Simulation summary

reaction Ir(Me-amd)(CO)2* + H* → Ir(CO)2* + HMe-amd* on Ir(111), HMe-amd: N,N'-dimethylacetamidine, Me-amd: N,N'-dimethylacetamidinate by RPBE//rev-vdW-DF2 (remark: DFT didn't follow the whole path) => activation barrier from the separately adsorbed reactants 1.78 eV
dissociation step [CoF(H2O)5]⁺ = [CoF(OH)(H2O)4] + H⁺ (aqueous) by LC-ωPBE-D3(BJ)/SMD//B3LYP-D4 with no outer waters and a literature proton hydration energy (remark: the same calculation in ωB97M-V/SMD missed its lab check; the method's mean absolute error on like measurements is 4.1 log units) => pKa at 25 °C 13.4
gaseous Al(C19H36N3)Cl2 (C19H36N3 has SMILES CC(C)N(C(=NC1CCCCC1)[N-]C1CCCCC1)C(C)C), from the crystal with space group C2/c, 2 formula units per primitive cell by rev-vdW-DF2 => dipole moment 7.56 D, mean Al-Cl bond length 2.130 Å, mean Al-N bond length 1.900 Å
SiO2 layer on Si0.75Ge0.25(001) strained to match silicon in-plane, Si dangling bond (backed by two Si and one Ge, a centre of the Pb family) near the interface, 0.9 Å into the Si0.75Ge0.25 from interface 1, total charge -1, reaction: Si-H → H in one of that atom's back bonds by HSE06 + transition-state theory with a kT/h prefactor (remark: one path at one site in one model; a carrier stays in the bands, so the reacting atoms have another charge; this method missed its lab check) => log10 of the zero-point-corrected forward rate per second (at 125 °C) -9.5, log10 of the zero-point-corrected forward rate per second (at 400 °C) -0.1